{"compound": "bare amorphous HfO2", "system": "etch step *HfBr + HBr(g) → *HfBr-Br + H (on 1 O) (HBr splitting its H-Br bond; once the site has reacted with 1 HBr), 1.19 nm² cell", "method": "r2SCAN+rVV10", "remark": "one patch of a glass that a learned potential made; the product is barely a minimum", "new Hf–Br bond length in the product [Å]": 3.03}
{"compound": "InAs (indium monoarsenide)", "space_group": "F-43m", "system": "cleavage on the (100) plane, cut between atomic planes 1.53 Å apart, with In outermost on one side and As on the other", "method": "r²SCAN", "remark": "not checked against measurements; the clean faces are a reconstruction, which may need heat to form; may depend on the slab's thickness", "ideal work of separation to form two surfaces relaxed with (1×1) periodicity [J m-2]": 2.62}
{"compound": "near-interfacial Ge DB with three back bonds to Si in a stack of SiO2 on strain-relaxed (001) Si0.75Ge0.25", "system": "0.5 Å into the Si0.75Ge0.25 from interface 2, total charge 0, reaction: Ge• + H2O → Ge-OH + H", "method": "LC-ωPBE", "remark": "one path at one site in one model; the released atom ends up bonded, not free; an end point may not be fully relaxed; not checked against measurements", "apparent activation energy relative to the separated neutral dangling bond and gas-phase H2O [eV]": 1.24, "ΔEFS vs. DB⁰ + H2O(g) [eV]": 0.33}
{"compound": "hydroxylated (001) face of anatase-phase TiO2 bearing 4.7 terminal OH groups per square nanometer", "system": "surface O atom (bonded to H and Ti, and to Ga of the adsorbate; donating an H bond to O; 0.1 Å below the adsorbate-free surface's top heavy atom) beside the adsorbed product of the step O-H* + GaMe3 → O-GaMe2* + CH4, coverage 0.78 per nm²", "method": "r2SCAN on r2SCAN+rVV10 geometries", "remark": "the real surface's full reconstruction is left out; the product may have lower forms", "O Bader charge (ground state) [e]": -1.28, "final-state Bader charge of O, including the core-hole charge [e]": -0.81}
{"compound": "clean (10-10) surface of β-Si3N4", "system": "surface Si atom (bonded to 3 N, and to P of the adsorbate; 0.2 Å above the adsorbate-free surface's top heavy atom) beside intact adsorbed PH3, coverage 0.76 per nm²", "method": "r2SCAN+rVV10", "d_min(Si–N) [Å]": 1.66, "maximum Si–N bond length [Å]": 1.68, "Si–P bond length to the adsorbate [Å]": 2.34}
{"compound": "Ca-doped wurtzite ZnS with Ca on 25% of cation sites", "system": "stress-free, one quasi-random Zn36Ca12S48 cell", "method": "LDA", "remark": "not checked against measurements", "electromechanical coupling coefficient k_t² [%]": 5.1}
{"compound": "clean Si(001)-(2×1) surface", "system": "band of the bend of SiH bonded to three Si (2 modes per cell) at the reacting site after the step NH3(g) → NH2* + H* (at the two atoms of one dimer (bare Si and bare Si)), 2.4 nm² cell", "method": "rev-vdW-DF2", "remark": "not checked against measurements; the product may have lower forms", "infrared band strength per cell for out-of-plane polarisation [km/mol]": 0.5}
{"compound": "reaction Al(dmap)Cl* → Al(dmap)* + Cl* on Al/Cu-terminated θ-CuAl2(101)", "system": "dmap: 1-dimethylamino-2-propoxide", "method": "harmonic transition-state theory on RPBE//rev-vdW-DF2", "decadic logarithm of the forward rate coefficient in s⁻¹ at 200 °C": 6.4, "decadic logarithm of the forward rate coefficient in s⁻¹ at 300 °C": 7.5, "decadic logarithm of the forward rate coefficient in s⁻¹ at 400 °C": 8.3, "log10 of the site-normalized backward rate constant in s⁻¹ at unit coverages, 300 °C": 9.3}
{"compound": "In-substituted TiSi(210) (one Si replaced in the terminating Si/Ti plane)", "system": "axes b < c < a", "method": "rev-vdW-DF2", "remark": "this method missed its lab check on pure metals", "substitution energy of In for Si (In referenced to gas-phase InH3 minus 3/2 H2, Si to solid Si) [eV]": -1.08, "impurity segregation energy, E(this site) − E(same site type 5.0 Å deep) [eV]": -1.24}
{"compound": "hexagonal 2H-MoS2 (P63/mmc) with Mo sites 4.17% occupied by Zr (7.7×10²⁰ dopants/cm³)", "system": "bulk layered crystal, periodic array of neutral dopants, at the undoped r2SCAN+rVV10 lattice, no spin-orbit coupling", "method": "LAK on r2SCAN+rVV10 geometries", "remark": "not checked against measurements; its carriers just fill a band of the ordered array, and might be free in a random alloy", "doping shift ΔEv of the lowest-energy component of the split VB edge [eV]": -0.675, "spectral weight of the lowest VBM-derived level [%]": 10, "ΔE on doping of the 2nd-lowest split VBM level [eV]": 0.128, "spectral weight w of the second-lowest-lying state split from the VB edge [%]": 87}
{"compound": "scission by HF(aq) with H3PO4(aq) of the Si–N bond in the Si(NHSiH3)2(NH2)-NHSiH3 cluster model of SiN_x", "system": "3 further explicit waters, etchant at 1 mol/L, its parts already together, associative path", "method": "ωB97M-V/SMD//B3LYP-D4", "remark": "this method missed its lab check; the change with temperature is unreliable; ωB97M-V's Si-N barriers are far below those from measured etch rates", "Δ‡G at 80 °C (greatest increase from the reactants or any preceding local minimum) [kJ mol⁻¹]": 34.3, "log₁₀(k_TST/s⁻¹) per bond (80 °C, [preassociated etchant] = 1 M)": 7.8, "Δ‡G at 160 °C (greatest increase from the reactants or any preceding local minimum) [kJ mol⁻¹]": 52.1, "log₁₀(k_TST/s⁻¹) per bond (160 °C, [preassociated etchant] = 1 M)": 6.7}
{"compound": "the reaction AlH3(N(CH3)3)* → AlH3* + N(CH3)3* on Mo(110) precovered with 3.6 N(CH3)2 per nm²", "system": "1.12 nm² cell", "method": "harmonic transition-state theory on RPBE//rev-vdW-DF2", "remark": "the layer rearranges into a higher form than its reference, and a lower one may exist; it may split as it lands; no saddle, and the path may rise further; may be too fast, as any rise to the separated fragments isn't counted", "decadic logarithm of the forward rate coefficient in s⁻¹ at 200 °C": 7.3, "decadic logarithm of the forward rate coefficient in s⁻¹ at 300 °C": 8.6, "decadic logarithm of the forward rate coefficient in s⁻¹ at 400 °C": 9.5}
{"compound": "A-type lanthanum sesquioxide", "system": "Si_La–Si_La complex, charge 0, C1 but nearly Cs symmetry, local vibrational mode: the 3rd highest of 6", "method": "PBEsol at r2SCAN's lattice", "remark": "its lab check passed, but had no case like this", "harmonic frequency ω [1/cm]": 800}
{"compound": "argutite (germanium(IV) oxide)", "system": "Mo_Ge defect, net spin 0 μB at charge +2 and 1 μB at charge +1", "method": "HSE06 + one-dimensional multiphonon theory", "remark": "other routes probably dominate; such values missed their lab check badly, and real capture can be far faster", "electron trapping cross-section at 300 K, direct multiphonon mechanism, trap charge +2 before capture [cm²]": 6.4e-23, "electron trapping cross-section at 150 K, direct multiphonon mechanism, trap charge +2 before capture [cm²]": 8.8e-24, "electron trapping cross-section at 450 K, direct multiphonon mechanism, trap charge +2 before capture [cm²]": 6.4e-22, "Cn (300 K, direct multiphonon capture, defect charge q = +2 before capture) [cm³/s]": 1.4e-15, "activation energy of the electron capture cross-section near 300 K, charge state +2 [eV]": 0.12, "direct nonradiative multiphonon hole capture cross section at T = 300 K, initial charge state +1 [cm²]": 7.1e-22}
{"compound": "pristine (001) facet of C54-type TiSi2", "system": "Cl atom (in Cl3Mo; bonded to Mo) of reacted MoCl5 (split into Cl3Mo (on Si and Ti) and 2 × Cl (on Ti)), coverage 0.64 per nm²", "method": "PBEsol ΔSCF on r2SCAN+rVV10 geometries", "remark": "its lab check passed, but had no case like this; the thin slab distorts; the surface is metastable, as it has a lower form; may be in another magnetic state; other products may be lower", "Cl 2p3/2 BE (vs. EF, one-point calibration to experiment) [eV]": 197.50}
{"compound": "reaction Ir(EtCp)(chd)* + O* → Ir(cyclo[C(CHCH3)CHCHCHCH])(chd)* + OH* on Ir(111)", "system": "chd: 1,3-cyclohexadiene", "method": "harmonic transition-state theory on optB88-vdW//rev-vdW-DF2", "remark": "the same calculation in rev-vdW-DF2 missed its lab check on barriers; an adsorbate's ring lies on the surface, and has nearly left its metal", "log10 of the site-normalized backward rate constant in s⁻¹ at unit coverages, 300 °C": -17.5}
{"compound": "initially bare Cu(111), then modified (added N: 6.1 per nm²)", "system": "recoil ejection of N from the surface, kick along the outward normal to the N atom, which has 4 N-Cu bonds to the surface and lies 0.16 Å below the highest atom, 0.66 nm² cell at 0 K, one trajectory after a recoil of 6.124 eV", "method": "r2SCAN molecular dynamics", "normal translational energy En of N at time 5.98 fs [eV]": 5.37, "normal translational energy En of N at time 12.76 fs [eV]": 3.53, "normal translational energy En of N at time 19.92 fs [eV]": 2.01, "normal translational energy En of N at time 31.91 fs [eV]": 1.00, "normal translational energy En of N at time 47.44 fs [eV]": 0.65, "normal translational energy En of N at time 64.29 fs [eV]": 0.47}
{"compound": "gaseous SbMe2(NEt2)⁺", "system": "doublet, cation of: (diethylamido)dimethylantimony", "method": "ωB97X-D3(BJ)", "distance from the antimony centre to a ligand carbon atom [Å]": 2.123, "d(Sb–N) [Å]": 2.111, "carbon–antimony–carbon angle [°]": 97, "angle C-Sb-N [°]": 94}
{"compound": "hafnon (hafnium(IV) silicate)", "system": "Co_Hf defect, charge -3, spin 1, about C2v symmetry, nucleus: O with 1 Si at 1.63 Å and 2 Hf at 2.05 to 2.38 Å, 4.57 Å from the atom with the most spin, mean of 2 alike", "method": "HSE", "smallest-magnitude principal value of the ¹⁷O hyperfine tensor [MHz]": -1.13, "¹⁷O HFC principal value Aii (second largest in magnitude) [MHz]": -1.16, "¹⁷O HFC principal value Aii (greatest in magnitude) [MHz]": -1.73, "core contribution to the ¹⁷O Fermi contact term [MHz]": 0.04}
{"compound": "amorphous In2O3", "system": "reaction In-O + NH3 → In-NH2 + H-O of one molecule with one In-O bond, at one 2.1 Å bond picked for a low transition state, with the attacked In bonded to 5 O, and the leaving O to 4 In at angles of 109°, 122° and 123° to the bond", "method": "r2SCAN+rVV10", "remark": "a learned potential made the glass; other bonds change too; leaves out any barrier to the bond's final parting; includes a lasting rearrangement of the glass", "ZPE(TS) − ZPE(free gas) − ZPE(empty glass) [eV]": 0.00}
{"compound": "ZrSiO4", "space_group": "I41/amd", "system": "vacancy of O next to a vacancy of O, charge +1, spin 1/2, about C2v symmetry, nucleus: O with 1 Si at 1.65 Å and 2 Zr at 2.12 to 2.25 Å, 3.85 Å from the atom with the most spin, mean of 2 alike", "method": "r2SCAN on HSE06 geometries", "remark": "in a test radical the isotropic part was over 25% off the all-electron value", "¹⁷O isotropic hyperfine coupling constant [MHz]": -3.41, "anisotropic part b of the ¹⁷O hyperfine interaction (A∥ = a_iso + 2b) [MHz]": -1.49}
{"compound": "tungstenite (tungsten(IV) sulfide)", "space_group": "P63/mmc", "system": "V_W–C_S complex, 2H polytype, at the measured lattice, charge 0, C1 symmetry, local vibrational mode: the highest of 6", "method": "r²SCAN", "harmonic frequency ω [1/cm]": 819, "harmonic LVM frequency (defect carbon as ¹³C instead of ¹²C) [1/cm]": 792}
{"compound": "the second transition state in the aqueous cleavage of the Si-O bond of SiF3-OSiH3 (a cluster model of SiO2) by OH⁻", "system": "no further explicit waters, etchant at 1 mol/L, associative path; at this point: Si-O breaks and H transfer", "method": "ωB97M-V/SMD//B3LYP-D4", "bond order (Wiberg) of the Si–O linkage to the departing fragment": 0.13, "IAO charge on the central Si atom [e]": 2.09, "IAO-derived partial atomic charge on the O being displaced [e]": -1.12}
{"compound": "H-terminated Si0.5Ge0.5(100)-(2×1) with one H per dimer atom", "system": "etch step Cl2(g) → Cl (on a further Ge) + Cl (on a further Si), with the surface's Si-Ge parted (the first reaction of Cl2 near the Ge-Si back bond of (*Ge)(*Si)(*SiH)GeH), at a site with one Ge that starts bonded to H at 1.54, Si at 2.40, Si at 2.46 and Ge at 2.44 Å, 1.22 nm² cell", "method": "HSE06-D3(BJ)//r2SCAN+rVV10", "remark": "r2SCAN+rVV10 missed its lab check on barriers; another bond may react more easily; one random arrangement of the alloy", "Ea (from the adsorbed state) [eV]": 0.56, "transition state energy ETS referenced to the free reactants [eV]": 0.28, "activation energy of the reverse reaction [eV]": 3.43, "Ea,overall (largest value of later-state energy minus earlier-state energy) [eV]": 0.56}
{"compound": "hydroxylated α-Al2O3(0001) (15.3 bridging OH/nm²)", "system": "band of the antisymmetric Hf-O stretch of OH bonded to Hf (mixed with the bend of OH bonded to Hf; the higher in wavenumber of 2 such; one mode per cell) at the reacting site before the step O-H* + O-Hf(OH)3* → (O)2Hf(OH)2* + H2O (earlier: HfCl4 binds at O-H and loses Cl as HCl, then H2O replaces the grafted group's Cl with OH, releasing HCl (three times)), 1.4 nm² cell", "method": "GGA-PBEsol", "remark": "not checked against measurements", "infrared band strength per cell for out-of-plane polarisation [km/mol]": 24}
{"compound": "amorphous In-Ga-Zn oxide (In:Ga:Zn = 1:1:4)", "system": "O atom (bonded to 4 Zn; 3.00 Å from the defect) at an O vacancy holding one H (charge -1; as H on metal; the missing O was bonded to 1 Ga and 2 Zn; nearest metals Ga at 1.6 Å, Zn at 1.7 Å, Zn at 2.3 Å, Zn at 3.1 Å and Zn at 3.2 Å)", "method": "r²SCAN", "remark": "such values missed their lab check; a learned potential made the glass; metals trap two of the electrons, and in HSE06 such forms are almost never as stable as charge +1", "¹⁷O NMR quadrupolar coupling parameter C_Q [MHz]": -2.11, "quadrupolar asymmetry parameter ηQ": 0.67}
{"compound": "gaseous CoO(CH2CHCH2)(CO)2", "method": "ωB97M-V//ωB97X-D3(BJ)", "remark": "the singlet is spin-contaminated, so the true gap may be twice this; a species has a lower, rearranged form", "singlet–triplet splitting E(S) − E(T) [kJ mol⁻¹]": 25.2}
{"compound": "β-ZrF4(100) bearing one additional ZrF4 unit", "system": "reaction Zr* + CO(g) → Zr(CO)* at the added Zr atom (originally bonded to 6 F), 1.54 nm² cell", "method": "ωB97M-V//r2SCAN+rVV10", "remark": "not checked against measurements", "ΔE of ligand uptake [eV]": -0.43}
{"compound": "the reaction Co(iPr-amd)2* → Co(CH3CH(CH3)NC(CH2)NCH(CH3)CH3)(iPr-amd)* + H* on Si-terminated CoSi2(111) precovered with 0.7 iPr-amd per nm²", "system": "1.49 nm² cell, iPr-amd: N,N'-diisopropylacetamidinate", "method": "RPBE//rev-vdW-DF2", "remark": "the barrier may be far too high, as the path may not begin at the reactant's lowest pose; the clean surface was searched harder than the layer; may be bound too weakly, as this method favours another spin; it binds differently on the clean surface; the top lies below the separated reactants or products", "coverage-induced shift of the transition-state energy from its clean-surface value, both relative to the gas phase [eV]": 0.03}
{"compound": "H/Ge(110) at a coverage of one H on every top-layer Ge atom", "system": "etch step (*Ge)(*GeH)2GeH + HBr(g) → (*GeH)2GeHBr + *GeH (HBr breaking the Ge-Ge back bond), 1.36 nm² cell", "method": "transition-state theory on RPBE//r2SCAN+rVV10", "remark": "r2SCAN+rVV10 missed its lab check on barriers", "log10(r/s⁻¹) for barrier crossing per vacant site from the gas at 1 Torr and 25 °C": -35.2, "log10(r/s⁻¹) for barrier crossing per vacant site from the gas at 1 Torr and 250 °C": -18.7, "log10(r/s⁻¹) for barrier crossing per vacant site from the gas at 1 Torr and 600 °C": -9.8}
{"compound": "a free-standing (101) film of 6 cation layers cut from tetragonal (P42/nmc) Hf0.5Zr0.5O2", "system": "indexed on a 3.6 × 3.6 × 5.2 Å cell, Hf and Zr in alternate planes, bare, doped with 1 Mg for Hf and 1 O vacancy per 45 Å² cell, dopants in the middle layers", "method": "one-shot HSE06 on r2SCAN+rVV10 orbitals and geometries", "remark": "not checked against measurements; includes the doped film's leaving its phase; the k-mesh can miss a band edge", "surface ionization potential on the side where the vacuum level lies higher [eV]": 7.43, "IE (lower-E_vac face) [eV]": 7.36, "depth of the conduction band minimum below the higher of the two surface vacuum levels [eV]": 2.14, "electron affinity relative to the lower of the film's two vacuum levels [eV]": 2.06, "calculated E_gap (counting any surface states) [eV]": 5.30}
{"compound": "C (carbon)", "space_group": "Fd-3m", "system": "Ru_C defect, charge +1, spin 1/2, about D2d symmetry", "method": "r2SCAN on HSE06 geometries", "remark": "not a gapped ground state in this method", "summed spin population Σρ(C) [electrons]": 0.56, "summed spin population Σρ(Ru) [electrons]": 0.44}